Computed values

Compound & Space group & Case & Theory & Remark & Mean electron mass [m_e] & expt. \\
\hline
α-beryllium iodide & No. 72 & - & DFT (LDA) & - & 0.42 & - \\
Cd5 S2 Te8 Zn5 & No. 8 & biaxially strained by +2% in the (100) plane, cell otherwise fixed & DFT (LDA) & doubtful: the gap is so narrow that the bands may be inverted & 0.06 & - \\
sodium potassium niobium oxide NaKNb$_2$O$_6$ & No. 146 & - & AM05 & doubtful & 0.71 & - \\
Si3CO8 & C2 & +1.5% biaxial strain in the (001) plane, other dimensions held & DFT-PBEsol & - & 0.53 & - \\
Ge1 O8 Ti2 Zr1 & No. 8 & +3% shear, axes [100] and [010] & DFT (LDA) & doubtful & 0.99 & - \\
tungsten molybdenum telluride WMo$_3$Te$_8$ & No. 25 & - & TASK & doubtful & 0.52 & - \\
silica & No. 46 & biaxially strained by +2% in the (001) plane, cell otherwise fixed & DFT-PBEsol & - & 0.61 & SiO2 (amorphous): electron mass 0.5 m_e (film, tunnelling effective mass, thermally grown thin oxide, Fowler-Nordheim tunnelling) \\
bismuth aluminum oxide Bi$_3$AlO$_6$ & No. 146 & - & DFT-PBE & - & 1.54 & - \\
beta-GaAlO3 & C2/m & - & PW91 & - & 0.31 & - \\
indium gallium aluminum oxide In$_2$GaAlO$_6$ & No. 146 & 4 GPa & RPBE & - & 0.24 & - \\
indium yttrium aluminum nitride InYAl$_2$N$_4$ & No. 111 & biaxially strained by +1.5% in the (110) plane, cell otherwise fixed & DFT-PBEsol & - & 0.20 & - \\
Sc2PbTe4 & Pnma & - & DFT (r2SCAN) & - & 0.51 & - \\
Al2 As3 Ga2 Sb1 & No. 8 & - & DFT (r2SCAN) & doubtful & 0.07 & - \\
indium aluminum phosphide In$_7$AlP$_8$ & No. 111 & - & PBE+D3(BJ) & - & 0.08 & - \\
Al1 La1 O6 Pb1 Zr1 & No. 216 & - & DFT-PBE & - & 0.88 & - \\
Hf3ZrO8 & P-4m2 & +2.4% biaxial strain in the (001) plane, other dimensions held & DFT (LDA) & - & 0.83 & - \\
Na2CO3 & C2/m & +1.5% biaxial strain in the (001) plane, other dimensions held & DFT-PBE & - & 0.61 & - \\
barium indium tantalate & No. 123 & - & DFT (r2SCAN) & doubtful & 0.48 & - \\
monoclinic hafnium oxide & No. 14 & +2% uniaxial deformation along [010], cell otherwise fixed & DFT-PBE & - & 1.36 & - \\
YBiO4 & I41/amd & - & DFT-PBE & - & 0.23 & - \\
VReS4 & - & nanosheet, biaxial strain ε∥ = +1% & AM05 & - & 0.52 & - \\
barium lanthanum niobium oxide Ba$_2$LaNbO$_6$ & No. 12 & biaxially strained by -3% in the (100) plane, cell otherwise fixed & DFT-PBEsol & - & 0.75 & - \\
defect chalcopyrite mercury indium selenide & - & biaxially strained by +1.5% in the (001) plane, cell otherwise fixed & DFT-PBE & - & 0.10 & - \\
alpha-silicon nitride & No. 159 & biaxial ε$_∥$ = -0.5%, (11-20) plane & GFN1-xTB (tight binding) & - & 0.87 & Si3N4 (amorphous): electron mass 0.5 m_e (film, approximate value) \\
calcium lead fluoride Ca$_2$PbF$_6$ & No. 164 & - & DFT-PBE & - & 0.75 & - \\
tantalum pentoxide & No. 59 & biaxial ε$_∥$ = +2.25%, (001) plane & vdW-DF & - & 0.43 & - \\
cadmium zinc sulfide CdZn$_3$S$_4$ & No. 156 & biaxial ε$_∥$ = -1.5%, (0001) plane & DFT-PBEsol & - & 0.17 & - \\
lead mercury sulfide PbHgS$_2$ & No. 140 & - & DFT (r2SCAN) & - & 0.37 & - \\
magnesium cadmium zinc oxide Mg$_6$CdZnO$_8$ & No. 12 & +2.25% uniaxial deformation along [100], cell otherwise fixed & vdW-DF & - & 0.32 & - \\
In2SeS & - & sheet, +4% uniaxial strain in its plane, at right angles to a shortest lattice vector & DFT (LDA) & - & 0.19 & - \\
scandium indium gallium oxide Sc$_2$InGaO$_6$ & No. 164 & biaxially strained by +1.6% in the (0001) plane, cell otherwise fixed & PW91 & - & 0.29 & - \\
As1 Cl2 Cs1 Sr2 & No. 187 & - & DFT-PBEsol & - & 0.26 & - \\